First-principles data

A surface O atom (bonded to H and Si, and to Hf of the adsorbate; 0.6 Å below the adsorbate-free surface's top heavy atom) beside the adsorbed product of the step O-H* + (O)2Hf(NEtMe)2* → (O)3Hf(NEtMe)* + HNEtMe (earlier: Hf(NEtMe)4 binds at O-H and loses NEtMe as HNEtMe, then the grafted group loses NEtMe as HNEtMe to another O-H) on amorphous SiO2 with 4.1 OH per nm² (coverage 0.69 per nm²) was studied in PBEsol ΔSCF on r²SCAN+rVV10 geometries (remark: its lab check passed, but had no case like this; one small patch, and a learned potential made the glass; the surface is metastable, as it has a lower form; the product may have lower forms), where its EB(O 1s) (adsorbate-free surface E_vac = 0, calibrated to one experimental line) equals 539.22 eV and its O 1s relative binding energy (substrate line set to zero) equals 1.06 eV.